Simulation summary

wurtzite cadmium(II) selenide (P63mc, no. 186), Ru_i defect by hybrid DFT (HSE06) → nearest-neighbor Ru-Se distance (charge state +2) 2.69 Å